Simulation summary

Within harmonic transition-state theory on optB88-vdW//rev-vdW-DF2, dissociation of adsorbed SiH3CH3 into adsorbed SiH2CH3 and adsorbed H on Ni-terminated δ-Ni2Si(100), axes ordered b < a < c, at a CH3 precoverage of 7.6 nm⁻² (1.05 nm² surface supercell) (remark: the same calculation in rev-vdW-DF2 missed its lab check on clean surfaces' barriers; the layer rearranges into a higher form than its reference, and a lower one may exist; the search may have missed a lower arrangement of the layer; getting through the layer probably has a higher barrier) is found to have a lg(k_fwd/s⁻¹) at 200 °C of 3.4, a lg(k_fwd/s⁻¹) at 300 °C of 4.5, a lg(k_fwd/s⁻¹) at 400 °C of 5.3 and a log10 of the reactive uptake coefficient at 300 °C, excluding site blocking by the layer of -7.6.
Within harmonic transition-state theory on RPBE//rev-vdW-DF2, CH3OH* + O* → CH3O* + OH* over Mo(110) at an O precoverage of 10.7 per nm² (1.12 nm² surface supercell) (remark: the layer has a lower arrangement that the search missed; the layer rearranges into a higher form than its reference, and a lower one may exist) is found to have a log₁₀(k1/s⁻¹), forward step, per site with θ = 1 for each adsorbed reactant, T = 200 °C of 3.9, a log₁₀(k1/s⁻¹), forward step, per site with θ = 1 for each adsorbed reactant, T = 300 °C of 5.4 and a log₁₀(k1/s⁻¹), forward step, per site with θ = 1 for each adsorbed reactant, T = 400 °C of 6.4.
SiCl2N(CH3)2(a) → SiClN(CH3)2(a) + Cl(a) on CoSi2(110)-Co/Si was studied in harmonic transition-state theory on rev-vdW-DF2 (remark: this method missed its lab check on barriers), where its lg(k_fwd/s⁻¹) at 200 °C equals 10.6, its lg(k_fwd/s⁻¹) at 300 °C equals 11.2, its lg(k_fwd/s⁻¹) at 400 °C equals 11.7 and its log10 kb (s⁻¹ per site, unit coverages) at 300 °C equals 12.1.
Within harmonic transition-state theory on r²SCAN+rVV10//rev-vdW-DF2, TaF5* + H* → TaF4* + HF* on Al-terminated Al3Ta(110) with a H precoverage of 17.2 per nm² (1.4 nm² surface supercell) (remark: the same calculation in rev-vdW-DF2 missed its lab check on clean surfaces' barriers; the surface itself rearranges; the barrier may be too high, as the path starts above the reactants' lowest state; the layer rearranges into a higher form than its reference, and a lower one may exist; the search may have missed a lower arrangement of the layer; may include a further rebuilding of the surface; only an estimate, as no saddle converged; may be too fast, as any rise to the separated fragments isn't counted) is found to have a log₁₀(k1/s⁻¹), forward step, per site with θ = 1 for each adsorbed reactant, T = 200 °C of -36.0, a log₁₀(k1/s⁻¹), forward step, per site with θ = 1 for each adsorbed reactant, T = 300 °C of -27.7 and a log₁₀(k1/s⁻¹), forward step, per site with θ = 1 for each adsorbed reactant, T = 400 °C of -21.8.
transfer of H from adsorbed Rh(Me-amd)(CO)2 to the surface, giving Rh(CH3NC(CH3)NCH2)(CO)2* and H*, on Rh(111) carrying 23.5 B per nm² (1.57 nm² cell, Me-amd: N,N'-dimethylacetamidinate) was studied in harmonic transition-state theory on RPBE//rev-vdW-DF2 (remark: the surface itself rearranges; an adsorbed state may be short-lived; the layer has a lower arrangement that the search missed; the search may have missed a lower arrangement of the layer), where its lg(k_fwd/s⁻¹) at 200 °C equals 7.9, its lg(k_fwd/s⁻¹) at 300 °C equals 8.7 and its lg(k_fwd/s⁻¹) at 400 °C equals 9.3.
the reaction Hf(CH3OH)(MeCp)2N* → Hf(MeCp)2N* + CH3OH* on Hf/N-terminated HfN(100) was studied in harmonic transition-state theory on r²SCAN+rVV10//rev-vdW-DF2 (remark: the same calculation in rev-vdW-DF2 missed its lab check on barriers), where its lg(k_fwd/s⁻¹) at 200 °C equals 11.6, its lg(k_fwd/s⁻¹) at 300 °C equals 11.7 and its lg(k_fwd/s⁻¹) at 400 °C equals 11.8.
Within harmonic transition-state theory on r²SCAN+rVV10//rev-vdW-DF2, the reaction Ru(CO)4* → Ru(CO)3* + CO* on Al-terminated RuAl(100) precovered with 1.9 CH3CH(CH2)CH3 per nm² (1.07 nm² cell) (remark: the same calculation in rev-vdW-DF2 missed its lab check on clean surfaces' barriers; an adsorbed state may be short-lived; it may split as it lands; may be too fast, as any rise to the separated fragments isn't counted) is found to have a lg(k_fwd/s⁻¹) at 200 °C of 13.0, a lg(k_fwd/s⁻¹) at 300 °C of 12.9 and a lg(k_fwd/s⁻¹) at 400 °C of 12.9.
the reaction Ru(acac)3* → Ru(acac)2* + acac* on Ru(0001) precovered with 5.0 O per nm² (1.59 nm² cell, acac: acetylacetonate) was studied in harmonic transition-state theory on r²SCAN+rVV10//rev-vdW-DF2 (remark: the same calculation in rev-vdW-DF2 missed its lab check on clean surfaces' barriers; the barrier may be far too high, as the path may not begin at the reactant's lowest pose; DFT didn't follow the whole path; may be too fast, as any rise to the separated fragments isn't counted), where its lg(k_fwd/s⁻¹) at 200 °C equals -3.2, its lg(k_fwd/s⁻¹) at 300 °C equals -0.4 and its lg(k_fwd/s⁻¹) at 400 °C equals 1.5.
the reaction CH2C(O)CCHCHC* + O* → CHC(O)CCHCHC* + OH* on Pt(111) was studied in harmonic transition-state theory on rev-vdW-DF2 (remark: this method missed its lab check on barriers), where its log₁₀(k1/s⁻¹), forward step, per site with θ = 1 for each adsorbed reactant, T = 200 °C equals 1.0, its log₁₀(k1/s⁻¹), forward step, per site with θ = 1 for each adsorbed reactant, T = 300 °C equals 3.1, its log₁₀(k1/s⁻¹), forward step, per site with θ = 1 for each adsorbed reactant, T = 400 °C equals 4.6 and its log10 kb (s⁻¹ per site, unit coverages) at 300 °C equals 2.6.
the reaction H2* → 2 H* on Al/Sc-terminated Al3Sc(111) precovered with 4.3 N(CH3)2 per nm² (1.16 nm² cell) was studied in harmonic transition-state theory on rev-vdW-DF2 (remark: this method missed its lab check on clean surfaces' barriers), where its lg(k_fwd/s⁻¹) at 200 °C equals 8.0, its lg(k_fwd/s⁻¹) at 300 °C equals 8.7, its lg(k_fwd/s⁻¹) at 400 °C equals 9.3, its log10 kb (s⁻¹ per site, unit coverages) at 300 °C equals 6.5 and its log10 of the reactive uptake coefficient at 300 °C, excluding site blocking by the layer equals -3.3.
adsorbed CH3CH splitting into adsorbed CH3 and CH on the η2-CuAl(001) slab (Al/Cu-terminated, axes b < c < a) was studied in harmonic transition-state theory on r²SCAN+rVV10//rev-vdW-DF2 (remark: the same calculation in rev-vdW-DF2 missed its lab check on barriers), where its lg(k_fwd/s⁻¹) at 200 °C equals -6.6, its lg(k_fwd/s⁻¹) at 300 °C equals -3.2, its lg(k_fwd/s⁻¹) at 400 °C equals -0.7 and its log10 kb (s⁻¹ per site, unit coverages) at 300 °C equals -6.5.
Within harmonic transition-state theory on rev-vdW-DF2, fluorine loss from adsorbed SiClF3 (SiClF3* → SiClF2* + F*) on the Mo/Si-terminated (110) slab of tetragonal MoSi2 (remark: this method missed its lab check on barriers; DFT didn't follow the whole path) is found to have a lg(k_fwd/s⁻¹) at 200 °C of 7.0, a lg(k_fwd/s⁻¹) at 300 °C of 7.9, a lg(k_fwd/s⁻¹) at 400 °C of 8.6, a log10 kb (s⁻¹ per site, unit coverages) at 300 °C of 2.1 and a log10 of the reaction probability per incident gas molecule at 300 °C of -4.2.
Within harmonic transition-state theory on rev-vdW-DF2, the reaction Mo(cyclo[CCHCHCHCH])(Cp)* → Mo(Cp)* + cyclo[CCHCHCHCH]* on Si-terminated Mo5Si3(110) (remark: this method missed its lab check on barriers) is found to have a lg(k_fwd/s⁻¹) at 200 °C of 4.2, a lg(k_fwd/s⁻¹) at 300 °C of 5.7, a lg(k_fwd/s⁻¹) at 400 °C of 6.8 and a log10 kb (s⁻¹ per site, unit coverages) at 300 °C of 4.9.
the reaction cyclo[C(CH3)N(CH3)SiN(CH3)]* → SiN(C(CH3)(NCH3))(CH3)* on Co(0001) was studied in harmonic transition-state theory on optB88-vdW//rev-vdW-DF2 (remark: the same calculation in rev-vdW-DF2 missed its lab check on barriers), where its lg(k_fwd/s⁻¹) at 200 °C equals 9.2, its lg(k_fwd/s⁻¹) at 300 °C equals 9.9, its lg(k_fwd/s⁻¹) at 400 °C equals 10.3 and its log₁₀ of the backward rate constant kb (s⁻¹) at 300 °C equals 8.0.
Within harmonic transition-state theory on r²SCAN+rVV10//rev-vdW-DF2, the reaction Cu(P(CH3)3)(Cp)* → Cu(Cp)* + P(CH3)3* on Al-terminated θ-CuAl2(001) precovered with 16.4 H per nm² (1.83 nm² surface supercell) (remark: the same calculation in rev-vdW-DF2 missed its lab check on clean surfaces' barriers; the surface itself rearranges; the layer rearranges into a higher form than its reference, and a lower one may exist; may include a further rebuilding of the surface; may be too fast, as any rise to the separated fragments isn't counted) is found to have a lg(k_fwd/s⁻¹) at 200 °C of 7.4, a lg(k_fwd/s⁻¹) at 300 °C of 8.3, a lg(k_fwd/s⁻¹) at 400 °C of 9.0 and a log10 of the reactive uptake coefficient at 300 °C, excluding site blocking by the layer of -1.7.
Within harmonic transition-state theory on optB88-vdW//rev-vdW-DF2, Al(N(CH3)2)Cp* → Al(N(CH3)2)* + Cp* on Al/Co-terminated CoAl(110) (* = adsorbed) (remark: the same calculation in rev-vdW-DF2 missed its lab check on barriers; an adsorbate's ring lies on the surface, and has nearly left its metal) is found to have a lg(k_fwd/s⁻¹) at 200 °C of 9.8, a lg(k_fwd/s⁻¹) at 300 °C of 10.5 and a lg(k_fwd/s⁻¹) at 400 °C of 11.0.
Within harmonic transition-state theory on r²SCAN+rVV10//rev-vdW-DF2, the reaction AlH3Cl* + NiCl* → AlH2Cl* + NiHCl* on the Al-terminated NiAl(100) surface (remark: the same calculation in rev-vdW-DF2 missed its lab check on barriers) is found to have a log₁₀(k1/s⁻¹), forward step, per site with θ = 1 for each adsorbed reactant, T = 200 °C of 8.3, a log₁₀(k1/s⁻¹), forward step, per site with θ = 1 for each adsorbed reactant, T = 300 °C of 9.2, a log₁₀(k1/s⁻¹), forward step, per site with θ = 1 for each adsorbed reactant, T = 400 °C of 9.8 and a log10 kb (s⁻¹ per site, unit coverages) at 300 °C of 6.8.
the bond-breaking step (CH3)2NNH2* → CH3N(CH2)NH2* + H* on chlorine-precovered iridium (111), 7.8 Cl nm⁻² (1.03 nm² surface supercell) was studied in harmonic transition-state theory on optB88-vdW//rev-vdW-DF2 (remark: the same calculation in rev-vdW-DF2 missed its lab check on clean surfaces' barriers; the search may have missed a lower arrangement of the layer; may be too fast, as any rise to the separated fragments isn't counted), where its lg(k_fwd/s⁻¹) at 200 °C equals 3.9, its lg(k_fwd/s⁻¹) at 300 °C equals 5.5 and its lg(k_fwd/s⁻¹) at 400 °C equals 6.6.
MoF5* + H* → MoF4* + HF* on Si-terminated Mo3Si(110) with a H precoverage of 14.8 per nm² (1.35 nm² surface supercell) was studied in harmonic transition-state theory on optB88-vdW//rev-vdW-DF2 (remark: the same calculation in rev-vdW-DF2 missed its lab check on clean surfaces' barriers; the layer rearranges into a higher form than its reference, and a lower one may exist; it may split as it lands; only an estimate, as no saddle converged; may be too fast, as any rise to the separated fragments isn't counted), where its log₁₀(k1/s⁻¹), forward step, per site with θ = 1 for each adsorbed reactant, T = 200 °C equals -8.0, its log₁₀(k1/s⁻¹), forward step, per site with θ = 1 for each adsorbed reactant, T = 300 °C equals -4.1 and its log₁₀(k1/s⁻¹), forward step, per site with θ = 1 for each adsorbed reactant, T = 400 °C equals -1.3.
the elementary step CH4* → CH3* + H* on D0₂₃-type ZrAl3(110) with Al termination was studied in harmonic transition-state theory on rev-vdW-DF2 (remark: this method missed its lab check on barriers), where its lg(k_fwd/s⁻¹) at 200 °C equals -2.5, its lg(k_fwd/s⁻¹) at 300 °C equals -0.2, its lg(k_fwd/s⁻¹) at 400 °C equals 1.4, its log10 kb (s⁻¹ per site, unit coverages) at 300 °C equals 2.1 and its log10 of the reaction probability per incident gas molecule at 300 °C equals -11.5.
Within harmonic transition-state theory on optB88-vdW//rev-vdW-DF2, the reaction Co(iPr-dad)2* → Co(iPr-dad)* + iPr-dad* on Co/Si-terminated CoSi(100) precovered with 15.4 Si per nm² (1.56 nm² cell, iPr-dad: 1,4-diisopropyl-1,4-diazabutadiene) (remark: the same calculation in rev-vdW-DF2 missed its lab check on clean surfaces' barriers; the surface itself rearranges; an adsorbed state may be short-lived; the barrier may be far too high, as the path may not begin at the reactant's lowest pose; the layer is metastable; only an estimate, as no saddle converged) is found to have a lg(k_fwd/s⁻¹) at 200 °C of 4.8, a lg(k_fwd/s⁻¹) at 300 °C of 6.0 and a lg(k_fwd/s⁻¹) at 400 °C of 6.8.
the reaction Ti(N(CH3)2)2Cl2* → Ti(N(CH3)2)2Cl* + Cl* on Al-terminated Al3Ti(110) precovered with 2.9 CH3CH(CH2)CH3 per nm² (1.4 nm² cell) was studied in harmonic transition-state theory on RPBE//rev-vdW-DF2 (remark: the layer rearranges into a higher form than its reference, and a lower one may exist; the barrier may be too high, as the path starts above the reactants' lowest state; the search may have missed a lower arrangement of the layer; may be too fast, as any rise to the separated fragments isn't counted; the reactant is unbound in this method, so this means little), where its lg(k_fwd/s⁻¹) at 200 °C equals 11.3, its lg(k_fwd/s⁻¹) at 300 °C equals 11.8 and its lg(k_fwd/s⁻¹) at 400 °C equals 12.2.
the reaction IrF6* + H* → IrF5* + HF* on Si-terminated IrSi(011) (axes b < a < c) precovered with 10.2 H per nm² (1.57 nm² cell) was studied in harmonic transition-state theory on optB88-vdW//rev-vdW-DF2 (remark: the same calculation in rev-vdW-DF2 missed its lab check on clean surfaces' barriers; the barrier may be too low, as DFT didn't follow the whole path; DFT didn't follow the whole path; may be too fast, as any rise to the separated fragments isn't counted; further bonds break past the saddle), where its log₁₀(k1/s⁻¹), forward step, per site with θ = 1 for each adsorbed reactant, T = 200 °C equals -2.2, its log₁₀(k1/s⁻¹), forward step, per site with θ = 1 for each adsorbed reactant, T = 300 °C equals 0.7 and its log₁₀(k1/s⁻¹), forward step, per site with θ = 1 for each adsorbed reactant, T = 400 °C equals 2.7.
the reaction Ni(CH2CHCH2)(Cp)* → Ni(cyclo[CCHCHCHCH])(CH2CHCH2)* + H* on Ni/Si-terminated NiSi(010) (axes b < a < c) was studied in harmonic transition-state theory on optB88-vdW//rev-vdW-DF2 (remark: the same calculation in rev-vdW-DF2 missed its lab check on barriers; the barrier may be far too high, as the path may not begin at the reactant's lowest pose), where its lg(k_fwd/s⁻¹) at 200 °C equals 1.8, its lg(k_fwd/s⁻¹) at 300 °C equals 3.8, its lg(k_fwd/s⁻¹) at 400 °C equals 5.3 and its log10 of the reaction probability per incident gas molecule at 300 °C equals 0.0.
Si2Cl6* → 2 SiCl3* on Si-terminated C54 TiSi2(111) with 3.7 CH3CH(CH3)O/nm² preadsorbed (1.36 nm² surface supercell) was studied in harmonic transition-state theory on optB88-vdW//rev-vdW-DF2 (remark: the same calculation in rev-vdW-DF2 missed its lab check on clean surfaces' barriers; the surface itself rearranges; the barrier may be too high, as the path starts above the reactants' lowest state; the layer rearranges into a higher form than its reference, and a lower one may exist; only an estimate, as no saddle converged; may be too fast, as any rise to the separated fragments isn't counted), where its lg(k_fwd/s⁻¹) at 200 °C equals -6.3, its lg(k_fwd/s⁻¹) at 300 °C equals -3.0 and its lg(k_fwd/s⁻¹) at 400 °C equals -0.6.
Within harmonic transition-state theory on RPBE//rev-vdW-DF2, the reaction Ni(iPr-dad)* + O* → Ni* + CH3CH(CH3)NCH(O)CHNCH(CH3)CH3* on Ni(111) (iPr-dad: 1,4-diisopropyl-1,4-diazabutadiene) (remark: the saddle is only one stage's, and another may be higher; DFT didn't follow the whole path) is found to have a log₁₀(k1/s⁻¹), forward step, per site with θ = 1 for each adsorbed reactant, T = 200 °C of -7.1, a log₁₀(k1/s⁻¹), forward step, per site with θ = 1 for each adsorbed reactant, T = 300 °C of -3.5, a log₁₀(k1/s⁻¹), forward step, per site with θ = 1 for each adsorbed reactant, T = 400 °C of -1.0 and a log10 kb (s⁻¹ per site, unit coverages) at 300 °C of 9.6.
the elementary step CH3CH(CH2)OH* + * → CH3C(CH2)OH* + H* on W(110) was studied in harmonic transition-state theory on r²SCAN+rVV10//rev-vdW-DF2 (remark: the same calculation in rev-vdW-DF2 missed its lab check on barriers), where its lg(k_fwd/s⁻¹) at 200 °C equals 12.2, its lg(k_fwd/s⁻¹) at 300 °C equals 12.2, its lg(k_fwd/s⁻¹) at 400 °C equals 12.2 and its log10 kb (s⁻¹ per site, unit coverages) at 300 °C equals 4.0.
Within harmonic transition-state theory on rev-vdW-DF2, HfF4* + SiH3* → HfF3* + SiH3F* on Si-terminated HfSi(210), indexed in the b < c < a setting (remark: this method missed its lab check on barriers) is found to have a log₁₀(k1/s⁻¹), forward step, per site with θ = 1 for each adsorbed reactant, T = 200 °C of 2.9, a log₁₀(k1/s⁻¹), forward step, per site with θ = 1 for each adsorbed reactant, T = 300 °C of 4.6, a log₁₀(k1/s⁻¹), forward step, per site with θ = 1 for each adsorbed reactant, T = 400 °C of 5.9 and a log10 kb (s⁻¹ per site, unit coverages) at 300 °C of 10.3.
Within harmonic transition-state theory on RPBE//rev-vdW-DF2, the NH2* + O* → NH* + OH* step on the (0001) surface of Ti5Si3 with mixed Si/Ti termination (remark: the program warned about an electronic state; an adsorbed atom has sunk below the surface; a much lower path may exist) is found to have a log₁₀(k1/s⁻¹), forward step, per site with θ = 1 for each adsorbed reactant, T = 200 °C of -10.5, a log₁₀(k1/s⁻¹), forward step, per site with θ = 1 for each adsorbed reactant, T = 300 °C of -6.5 and a log₁₀(k1/s⁻¹), forward step, per site with θ = 1 for each adsorbed reactant, T = 400 °C of -3.6.
SiBr3N(CH3)2* → N(CH3)2* + SiBr3* on the Si-terminated ZrSi2(021) surface (c < a < b) was studied in harmonic transition-state theory on optB88-vdW//rev-vdW-DF2 (remark: the same calculation in rev-vdW-DF2 missed its lab check on barriers; only an estimate, as no saddle converged), where its lg(k_fwd/s⁻¹) at 200 °C equals 1.3, its lg(k_fwd/s⁻¹) at 300 °C equals 3.3, its lg(k_fwd/s⁻¹) at 400 °C equals 4.7, its log10 kb (s⁻¹ per site, unit coverages) at 300 °C equals -7.7 and its log10 of the reaction probability per incident gas molecule at 300 °C equals -7.4.
Within harmonic transition-state theory on RPBE//rev-vdW-DF2, the reaction RuF5* + H* → RuF4* + HF* on Ru/Si-terminated CsCl-type RuSi(110) precovered with 10.3 H per nm² (0.97 nm² surface supercell) (remark: the layer rearranges into a higher form than its reference, and a lower one may exist; it may split as it lands; an adsorbed state may be short-lived; the barrier may be far too high, as the path may not begin at the reactant's lowest pose; the surface itself rearranges; a lower path, on which other bonds change too, may exist; may be too fast, as any rise to the separated fragments isn't counted) is found to have a log₁₀(k1/s⁻¹), forward step, per site with θ = 1 for each adsorbed reactant, T = 200 °C of -16.9, a log₁₀(k1/s⁻¹), forward step, per site with θ = 1 for each adsorbed reactant, T = 300 °C of -11.9 and a log₁₀(k1/s⁻¹), forward step, per site with θ = 1 for each adsorbed reactant, T = 400 °C of -8.3.